{"formula": "I adatom on the Si-terminated (10-12) surface of NbSi2", "xc": "detailed balance with unit sticking on rev-vdW-DF2", "remark": "this method missed its lab check on binding energies", "log10(k_d/s⁻¹) for desorption at 200 °C": -15.5, "log10(k_d/s⁻¹) for desorption at 300 °C": -10.3, "log10(k_d/s⁻¹) for desorption at 400 °C": -6.7}
{"formula": "Al(C2H5)2(MeCp) adsorbed on Al/Sc-terminated Al3Sc(111)", "xc": "detailed balance with unit sticking on optB88-vdW//rev-vdW-DF2", "remark": "the same calculation in rev-vdW-DF2 missed its lab check on binding energies", "log10(k_d/s⁻¹) for desorption at 200 °C": 0.5, "log10(k_d/s⁻¹) for desorption at 300 °C": 3.7, "log10(k_d/s⁻¹) for desorption at 400 °C": 5.9}
{"formula": "MoH2Cp2 adsorbed on Mo(110)", "xc": "detailed balance with unit sticking on RPBE//rev-vdW-DF2", "remark": "the same calculation in rev-vdW-DF2 missed its lab check on binding energies; some starts fell apart, so it may be short-lived", "log10(k_d/s⁻¹) for desorption at 200 °C": 8.3, "log10(k_d/s⁻¹) for desorption at 300 °C": 10.0, "log10(k_d/s⁻¹) for desorption at 400 °C": 11.2}
{"formula": "SiO on Si-terminated Mo3Si(110)", "xc": "detailed balance with unit sticking on r2SCAN+rVV10//rev-vdW-DF2", "remark": "the same calculation in rev-vdW-DF2 missed its lab check on binding energies", "log10(k_d/s⁻¹) for desorption at 200 °C": -16.1, "log10(k_d/s⁻¹) for desorption at 300 °C": -10.5, "log10(k_d/s⁻¹) for desorption at 400 °C": -6.5}
{"formula": "Cl_ad on Co(0001)", "xc": "detailed balance with unit sticking on r2SCAN+rVV10//rev-vdW-DF2", "remark": "the same calculation in rev-vdW-DF2 missed its lab check on binding energies", "log10(k_d/s⁻¹) for desorption at 200 °C": -28.0, "log10(k_d/s⁻¹) for desorption at 300 °C": -20.6, "log10(k_d/s⁻¹) for desorption at 400 °C": -15.4}
{"formula": "W(110) with adsorbed SiH3Cl", "xc": "detailed balance with unit sticking on RPBE//rev-vdW-DF2", "remark": "the same calculation in rev-vdW-DF2 missed its lab check on binding energies; some starts fell apart, so it may be short-lived", "log10(k_d/s⁻¹) for desorption at 200 °C": -5.4, "log10(k_d/s⁻¹) for desorption at 300 °C": -1.5, "log10(k_d/s⁻¹) for desorption at 400 °C": 1.1}
{"formula": "AlH(CH3)2 on Al-terminated θ-CuAl2(001)", "xc": "detailed balance with unit sticking on optB88-vdW//rev-vdW-DF2", "remark": "the same calculation in rev-vdW-DF2 missed its lab check on binding energies", "log10(k_d/s⁻¹) for desorption at 200 °C": 1.2, "log10(k_d/s⁻¹) for desorption at 300 °C": 3.9, "log10(k_d/s⁻¹) for desorption at 400 °C": 5.8}
{"formula": "SiH2I2 on Si-terminated NiSi2(111)", "xc": "detailed balance with unit sticking on r2SCAN+rVV10//rev-vdW-DF2", "remark": "the same calculation in rev-vdW-DF2 missed its lab check on binding energies", "log10(k_d/s⁻¹) for desorption at 200 °C": 11.6, "log10(k_d/s⁻¹) for desorption at 300 °C": 12.4, "log10(k_d/s⁻¹) for desorption at 400 °C": 13.0}
{"formula": "bromine adatom at the silicon-terminated (112) face of tetragonal MoSi2", "xc": "detailed balance with unit sticking on optB88-vdW//rev-vdW-DF2", "remark": "the same calculation in rev-vdW-DF2 missed its lab check on binding energies", "log10(k_d/s⁻¹) for desorption at 200 °C": -20.3, "log10(k_d/s⁻¹) for desorption at 300 °C": -14.4, "log10(k_d/s⁻¹) for desorption at 400 °C": -10.2}
{"formula": "CH3CH2CH3 adsorbed on Al/Co-terminated CoAl(110)", "xc": "detailed balance with unit sticking on rev-vdW-DF2", "remark": "this method missed its lab check on binding energies", "log10(k_d/s⁻¹) for desorption at 200 °C": 11.8, "log10(k_d/s⁻¹) for desorption at 300 °C": 12.3, "log10(k_d/s⁻¹) for desorption at 400 °C": 12.7}
{"formula": "Al(C2H5)I2 on Al-terminated Al3Ti(110)", "xc": "detailed balance with unit sticking on r2SCAN+rVV10//rev-vdW-DF2", "remark": "the same calculation in rev-vdW-DF2 missed its lab check on binding energies", "log10(k_d/s⁻¹) for desorption at 200 °C": -4.2, "log10(k_d/s⁻¹) for desorption at 300 °C": -0.4, "log10(k_d/s⁻¹) for desorption at 400 °C": 2.3}
{"formula": "Rh(211) with adsorbed AlCl3", "xc": "detailed balance with unit sticking on RPBE//rev-vdW-DF2", "remark": "the same calculation in rev-vdW-DF2 missed its lab check on binding energies; some starts fell apart, so it may be short-lived", "log10(k_d/s⁻¹) for desorption at 200 °C": -0.2, "log10(k_d/s⁻¹) for desorption at 300 °C": 2.7, "log10(k_d/s⁻¹) for desorption at 400 °C": 4.7}
{"formula": "cyclo[C(CH2CH3)(SiH3)CHCHCHCH] adsorbed on Ni/Si-terminated NiSi(010) (axes b < a < c)", "xc": "detailed balance with unit sticking on RPBE//rev-vdW-DF2", "remark": "the same calculation in rev-vdW-DF2 missed its lab check on binding energies", "log10(k_d/s⁻¹) for desorption at 200 °C": 10.7, "log10(k_d/s⁻¹) for desorption at 300 °C": 12.4, "log10(k_d/s⁻¹) for desorption at 400 °C": 13.6}
{"formula": "Ru(0001) with adsorbed HF", "xc": "detailed balance with unit sticking on rev-vdW-DF2", "remark": "this method missed its lab check on binding energies", "log10(k_d/s⁻¹) for desorption at 200 °C": 11.9, "log10(k_d/s⁻¹) for desorption at 300 °C": 12.2, "log10(k_d/s⁻¹) for desorption at 400 °C": 12.3}
{"formula": "Pt(CH3)2(CO)2* on Si-terminated PtSi(011) (setting with b < a < c)", "xc": "detailed balance with unit sticking on r2SCAN+rVV10//rev-vdW-DF2", "remark": "the same calculation in rev-vdW-DF2 missed its lab check on binding energies", "log10(k_d/s⁻¹) for desorption at 200 °C": 0.9, "log10(k_d/s⁻¹) for desorption at 300 °C": 3.8, "log10(k_d/s⁻¹) for desorption at 400 °C": 5.8}
{"formula": "HCHO/IrAl(110) with mixed Al/Ir termination", "xc": "detailed balance with unit sticking on optB88-vdW//rev-vdW-DF2", "remark": "the same calculation in rev-vdW-DF2 missed its lab check on binding energies", "log10(k_d/s⁻¹) for desorption at 200 °C": 4.3, "log10(k_d/s⁻¹) for desorption at 300 °C": 6.6, "log10(k_d/s⁻¹) for desorption at 400 °C": 8.2}
{"formula": "[Al(CH3CH(CH2)CH3)2Br] adsorbed on a γ-TiAl(110) slab terminated by Al atoms", "xc": "detailed balance with unit sticking on rev-vdW-DF2", "remark": "this method missed its lab check on binding energies; some starts fell apart, so it may be short-lived", "log10(k_d/s⁻¹) for desorption at 200 °C": 3.2, "log10(k_d/s⁻¹) for desorption at 300 °C": 5.9, "log10(k_d/s⁻¹) for desorption at 400 °C": 7.8}
{"formula": "SiCl2 adsorbed on Co/Si-terminated CoSi(100)", "xc": "detailed balance with unit sticking on rev-vdW-DF2", "remark": "this method missed its lab check on binding energies", "log10(k_d/s⁻¹) for desorption at 200 °C": -7.8, "log10(k_d/s⁻¹) for desorption at 300 °C": -3.5, "log10(k_d/s⁻¹) for desorption at 400 °C": -0.5}
{"formula": "Ni(PF3)4/δ-Ni2Si(100) (Ni-terminated, axes b < a < c)", "xc": "detailed balance with unit sticking on optB88-vdW//rev-vdW-DF2", "remark": "the same calculation in rev-vdW-DF2 missed its lab check on binding energies; some starts fell apart, so it may be short-lived", "log10(k_d/s⁻¹) for desorption at 200 °C": 10.0, "log10(k_d/s⁻¹) for desorption at 300 °C": 11.3, "log10(k_d/s⁻¹) for desorption at 400 °C": 12.2}
{"formula": "Cu(111) with adsorbed CH3CH2OH", "xc": "detailed balance with unit sticking on optB88-vdW//rev-vdW-DF2", "remark": "the same calculation in rev-vdW-DF2 missed its lab check on binding energies", "log10(k_d/s⁻¹) for desorption at 200 °C": 10.6, "log10(k_d/s⁻¹) for desorption at 300 °C": 11.4, "log10(k_d/s⁻¹) for desorption at 400 °C": 12.0}
{"formula": "HCHO/RhAl(110) with mixed Al/Rh termination", "xc": "detailed balance with unit sticking on r2SCAN+rVV10//rev-vdW-DF2", "remark": "the same calculation in rev-vdW-DF2 missed its lab check on binding energies", "log10(k_d/s⁻¹) for desorption at 200 °C": 3.2, "log10(k_d/s⁻¹) for desorption at 300 °C": 5.6, "log10(k_d/s⁻¹) for desorption at 400 °C": 7.3}
{"formula": "CH3C(CH2)CH3 adsorbate on Ru/Si-terminated RuSi(110) in the CsCl structure", "xc": "detailed balance with unit sticking on r2SCAN+rVV10//rev-vdW-DF2", "remark": "the same calculation in rev-vdW-DF2 missed its lab check on binding energies", "log10(k_d/s⁻¹) for desorption at 200 °C": 7.8, "log10(k_d/s⁻¹) for desorption at 300 °C": 9.4, "log10(k_d/s⁻¹) for desorption at 400 °C": 10.5}
{"formula": "CF3CHO adsorbed on Ir(211)", "xc": "detailed balance with unit sticking on optB88-vdW//rev-vdW-DF2", "remark": "the same calculation in rev-vdW-DF2 missed its lab check on binding energies", "log10(k_d/s⁻¹) for desorption at 200 °C": -1.7, "log10(k_d/s⁻¹) for desorption at 300 °C": 1.7, "log10(k_d/s⁻¹) for desorption at 400 °C": 4.0}
{"formula": "SiI2/CoSi2(110) with mixed Co/Si termination", "xc": "detailed balance with unit sticking on r2SCAN+rVV10//rev-vdW-DF2", "remark": "the same calculation in rev-vdW-DF2 missed its lab check on binding energies; an adsorbate has partly split", "log10(k_d/s⁻¹) for desorption at 200 °C": -13.8, "log10(k_d/s⁻¹) for desorption at 300 °C": -8.5, "log10(k_d/s⁻¹) for desorption at 400 °C": -4.7}